formula, case, method, remark, harmonic wavenumber [1/cm]
clean Si(001)-2×1, "band of the Si-P stretch of PH2 bonded to Si (mixed with the skeletal bend at Si bonded to C, P and two Si; skeletal bend at CH bonded to three Si; one mode per cell) at the reacting site after the step PH3(g) → PH2* + H* (at the two atoms of one dimer (bare Si and bare C)), 2.4 nm² cell", rev-vdW-DF2, "the product may have lower forms; less sure, as it couples to atoms that were held", 476